ZnTe (space group F-43m), N on Te's site, charge -1, Td symmetry / PBEsol at r2SCAN's lattice / mean N–Zn distance over 4 neighbors of the defect N atom in a 64-site cell with one k-point: 1.990 angstrom